{"compound": "the reaction Sc(Me-amd)Cp2* → ScCp2* + Me-amd* on Al/Sc-terminated Al3Sc(111) precovered with 6.9 H per nm²", "system": "2.03 nm² cell, Me-amd: N,N'-dimethylacetamidinate", "method": "harmonic transition-state theory on r2SCAN+rVV10//rev-vdW-DF2", "remark": "the same calculation in rev-vdW-DF2 missed its lab check on clean surfaces' barriers; the search may have missed a lower arrangement of the layer; only an estimate, as no saddle converged; may be too fast, as any rise to the separated fragments isn't counted; further bonds break past the saddle", "log10 of the forward rate constant in s⁻¹ (200 °C)": -2.4, "log10 of the forward rate constant in s⁻¹ (300 °C)": -0.1, "log10 of the forward rate constant in s⁻¹ (400 °C)": 1.5}
{"compound": "the reaction Co(tmeda)Cl2* → Co(CH3N(CH3)CH2CHN(CH3)CH3)Cl2* + H* on Si-terminated CoSi2(111) precovered with 5.4 CH3 per nm²", "system": "1.49 nm² cell, tmeda: tetramethylethylenediamine", "method": "harmonic transition-state theory on rev-vdW-DF2", "remark": "this method missed its lab check on clean surfaces' barriers; the surface itself rearranges; only an estimate, as no saddle converged; may be too fast, as any rise to the separated fragments isn't counted", "log10 of the forward rate constant in s⁻¹ (200 °C)": 2.4, "log10 of the forward rate constant in s⁻¹ (300 °C)": 4.1, "log10 of the forward rate constant in s⁻¹ (400 °C)": 5.3}